First-principles data

Compound & Symmetry & Case & Functional & Result \\
\hline
Bi2 Mo3 Zr3 & No. 155 & biaxially strained by -1% in the (0001) plane & PET-MAD-S 1.6 (machine-learned potential) & energy relative to the unstrained cell 3.178 meV/atom; mean in-plane stress, positive in tension -2.649 GPa \\
antimony telluride & No. 166 & biaxially strained by +2% in the (0001) plane & optB88-vdW & energy relative to the unstrained cell 5.081 meV/atom; mean in-plane stress, positive in tension 1.164 GPa \\
Pb2 S1 Se1 & No. 12 & biaxially strained by +3% in the (001) plane & DFT-PBEsol & energy relative to the unstrained cell 14.87 meV/atom; mean in-plane stress, positive in tension 2.841 GPa \\
Bi1 Ge2 S5 Sb1 & - & 2D sheet, biaxial in-plane strain ε = +0.75% & DFT (r2SCAN) & energy relative to the unstrained cell 0.941 meV/atom; mean in-plane stress, positive in tension 1.349 N/m \\
cubic strontium hafnate & No. 221 & under uniaxial strain of -1.6% in the [110] direction & optB88-vdW & energy relative to the unstrained cell 2.728 meV/atom; uniaxial stress, positive in tension -3.931 GPa \\
Al1 Ba1 Ge1 H1 & No. 156 & under uniaxial strain of -2.25% in the [0001] direction & DFT (r2SCAN) & energy relative to the unstrained cell 2.471 meV/atom; uniaxial stress, positive in tension -1.474 GPa \\
Fe4 Ge1 Si3 & No. 146 & biaxially strained by +2% in the (0001) plane & DFT-PBEsol & energy relative to the unstrained cell 12.29 meV/atom; mean in-plane stress, positive in tension 8.576 GPa \\
As2 In3 Sb1 & No. 1 & biaxially strained by +2.25% in the (010) plane & DFT (LDA) & energy relative to the unstrained cell 9.681 meV/atom; mean in-plane stress, positive in tension 2.278 GPa \\
O10 Sr4 Ti3 & No. 139 & +1.6% axial strain along [100] at fixed cross-section & rigid-ion Morse (force field) & energy relative to the unstrained cell 2.158 meV/atom; uniaxial stress, positive in tension 3.274 GPa \\
Ga6PAs2Sb3 & Pm & +1% uniaxial strain along [010], other dimensions held & PET-OMat-S (machine-learned potential) & energy relative to the unstrained cell 0.820 meV/atom; uniaxial stress, positive in tension 0.977 GPa \\
Ga4 Na9 & No. 63 & biaxially strained by -1.5% in the (001) plane & DFT (r2SCAN) & energy relative to the unstrained cell 1.858 meV/atom; mean in-plane stress, positive in tension -0.761 GPa \\
Mg1 O4 Zn3 & No. 156 & biaxially strained by -1.6% in the (0001) plane & rigid-ion Morse (force field) & energy relative to the unstrained cell 3.488 meV/atom; mean in-plane stress, positive in tension -3.059 GPa \\